Crystal & Theory & Remark & ΦBp [eV] \\
\hline
La on amorphous Al2O3 & r²SCAN with HSE06 band edges & a learned potential made the glass; doubtful & 4.90 \\